compound, symmetry, theory, bulk modulus B [GPa]
monoclinic Mg3Pd2Ga4, C2/m, r2SCAN, 89
hexagonal TbCd3, P6_3/mmc, r2SCAN, 64
tetragonal Li6FeCl8, I4/mmm, r²SCAN+U, 31
CoIn6Sn2, P-62m, r2SCAN, 51
HfTaMoO6, P-31c, r²SCAN+U, 189
orthorhombic Sc5CrRu6, Immm, r2SCAN, 159
tetragonal Sr2Pd4SbAs3, P-4m2, r2SCAN, 92
orthorhombic Ag2Au3In, Cmmm, r2SCAN, 116
monoclinic TiPt6Zn5, C2/m, r2SCAN, 201
tetragonal Sc3ZnAl2, P4/mmm, r2SCAN, 82
orthorhombic BaSrPd2Al4, Amm2, r2SCAN, 56
orthorhombic Sr3Co2O5Cl2, Imm2, r²SCAN+U, 71